First-principles data

| Formula | System | Functional | Remark | Result |
|---|---|---|---|---|
| Mo(110) (bcc, clean flat surface) | primitive surface mesh | r2SCAN + Boltzmann transport | this method missed its lab check | drift-momentum loss fraction 1 − p on electron scattering (specular = 0) 0.099; surface-scattering contribution to the resistivity–thickness product per surface, thick-film limit, averaged over current directions 1.04 μΩ cm nm; Δρ·d per surface, thick-film limit, I ∥ [001] 1.32 μΩ cm nm; Δρ·d per surface, thick-film limit, I ∥ [1-10] 0.76 μΩ cm nm; diffuse scattering fraction 1 - p before relaxation (0 for specular scattering) 0.106; resistivity increase due to surface scattering times film thickness, per surface, for thick films with specularity set to zero 10.54 μΩ cm nm |
| CsCl-type OsAl(110) with a thin melt-quenched Al2O3 cap | layer atom density 49 per nm², sample mean (N = 2), simulation cell area 102 Å² | LAK + Boltzmann transport | the same calculation in r2SCAN missed its lab check on pure metals; a learned potential made the layer; the bare face reconstructs in this cell | drift-momentum loss fraction 1 − p on electron scattering (specular = 0) 0.744; surface-scattering contribution to the resistivity–thickness product per surface, thick-film limit, averaged over current directions 8.24 μΩ cm nm; Δρ·d per surface, thick-film limit, I ∥ [001] 4.65 μΩ cm nm; Δρ·d per surface, thick-film limit, I ∥ [1-10] 11.83 μΩ cm nm |
| Al adatom on bcc W(110), one per surface cell | simulation cell covering 114 Å² of surface | r2SCAN + Boltzmann transport | this method missed its lab check | drift-momentum loss fraction 1 − p on electron scattering (specular = 0) 0.312; surface-scattering contribution to the resistivity–thickness product per surface, thick-film limit, averaged over current directions 4.53 μΩ cm nm; Δρ·d per surface, thick-film limit, I ∥ [001] 5.76 μΩ cm nm; Δρ·d per surface, thick-film limit, I ∥ [1-10] 3.31 μΩ cm nm; σ_diff per defect 30.8 Å²; increase in ρt over the clean surface, normalized to 1 defect per nm² 4.48 μΩ cm nm |
| D513 Cu2Al3(11-20) with one adsorbed Cl atom per cell | simulation cell covering 142 Å² of surface | LAK + Boltzmann transport | the same calculation in r2SCAN missed its lab check on pure metals; a wider cell would probably scatter more | drift-momentum loss fraction 1 − p on electron scattering (specular = 0) 0.430; surface-scattering contribution to the resistivity–thickness product per surface, thick-film limit, averaged over current directions 12.22 μΩ cm nm; Δρ·d per surface, thick-film limit, I ∥ [0001] 15.89 μΩ cm nm; Δρ·d per surface, thick-film limit, I ∥ [1-100] 8.49 μΩ cm nm; σ_diff per defect 15.1 Å²; increase in ρt over the clean surface, normalized to 1 defect per nm² 4.29 μΩ cm nm |
| hcp Ru(10-10) with one adsorbed O atom per cell | cut with its top layer 0.78 Å above the next, 92 Å² surface cell | PBEsol + Boltzmann transport | the same calculation in r2SCAN missed its lab check | drift-momentum loss fraction 1 − p on electron scattering (specular = 0) 0.655; surface-scattering contribution to the resistivity–thickness product per surface, thick-film limit, averaged over current directions 4.44 μΩ cm nm; Δρ·d per surface, thick-film limit, I ∥ [1-210] 5.50 μΩ cm nm; Δρ·d per surface, thick-film limit, I ∥ [0001] 3.38 μΩ cm nm; σ_diff per defect 19.4 Å²; increase in ρt over the clean surface, normalized to 1 defect per nm² 1.32 μΩ cm nm |
| thin TaN layer, melted and quenched, on top of an fcc-Ir(111) surface | layer atom density 45 per nm², sample mean (N = 2), simulation cell area 102 Å² | r2SCAN + Boltzmann transport | this method missed its lab check; a learned potential made the layer | drift-momentum loss fraction 1 − p on electron scattering (specular = 0) 0.749; thickness-normalized surface resistivity contribution, Δρ·t per surface, thick film 4.39 μΩ cm nm |
| fcc Cu(111) with 12.4 × 10¹⁴ O atoms/cm², randomly deposited and annealed | averaged over 2 configurations, surface cell area 89 Å² | PBEsol + Boltzmann transport | the same calculation in r2SCAN missed its lab check; some of the deposited atoms didn't stay | drift-momentum loss fraction 1 − p on electron scattering (specular = 0) 0.754; thickness-normalized surface resistivity contribution, Δρ·t per surface, thick film 8.71 μΩ cm nm |
| P-3m1 Pt2Al3(01-12) with 8.0 O atoms per nm², deposited at random and annealed | averaged over 2 configurations, surface cell area 151 Å² | PBEsol + spin-orbit coupling + Boltzmann transport | the same calculation in r2SCAN missed its lab check on pure metals | drift-momentum loss fraction 1 − p on electron scattering (specular = 0) 0.847; surface-scattering contribution to the resistivity–thickness product per surface, thick-film limit, averaged over current directions 25.30 μΩ cm nm; Δρ·d per surface, thick-film limit, I ∥ [2-1-10] 20.20 μΩ cm nm; Δρ·d per surface, thick-film limit, I ∥ [01-1-1] 30.41 μΩ cm nm |
| single S adsorbate per surface cell on the (110) surface of CsCl-type IrAl | simulation cell covering 101 Å² of surface | LAK + Boltzmann transport | the same calculation in r2SCAN missed its lab check on pure metals; a wider cell would probably scatter more | drift-momentum loss fraction 1 − p on electron scattering (specular = 0) 0.343; surface-scattering contribution to the resistivity–thickness product per surface, thick-film limit, averaged over current directions 16.72 μΩ cm nm; Δρ·d per surface, thick-film limit, I ∥ [001] 6.56 μΩ cm nm; Δρ·d per surface, thick-film limit, I ∥ [1-10] 27.20 μΩ cm nm; σ_diff per defect 5.7 Å²; increase in ρt over the clean surface, normalized to 1 defect per nm² 2.80 μΩ cm nm |
| L12 Al3Zr(111) with 16.4 O atoms per nm², deposited at random and annealed | averaged over 2 configurations, surface cell area 116 Å² | r2SCAN + Boltzmann transport | this method missed its lab check on pure metals; a wider cell would probably scatter more | drift-momentum loss fraction 1 − p on electron scattering (specular = 0) 0.624; thickness-normalized surface resistivity contribution, Δρ·t per surface, thick film 10.96 μΩ cm nm |
| Al-terminated CsCl-type NiAl(100) with 7.6 O atoms per nm², deposited at random and annealed | averaged over 2 configurations, surface cell area 131 Å² | r2SCAN + Boltzmann transport | this method missed its lab check on pure metals | drift-momentum loss fraction 1 − p on electron scattering (specular = 0) 0.769; thickness-normalized surface resistivity contribution, Δρ·t per surface, thick film 8.75 μΩ cm nm |
| single Ni adsorbate per surface cell on the Si-terminated (111) surface of fluorite NiSi2 | as-cut d12 = 0.78 Å, second layer (Ni), 151 Å² surface cell | PBEsol + Boltzmann transport | the same calculation in r2SCAN missed its lab check on pure metals | drift-momentum loss fraction 1 − p on electron scattering (specular = 0) 0.539; thickness-normalized surface resistivity contribution, Δρ·t per surface, thick film 15.27 μΩ cm nm; σ_diff per defect 6.3 Å²; increase in ρt over the clean surface, normalized to 1 defect per nm² 1.77 μΩ cm nm |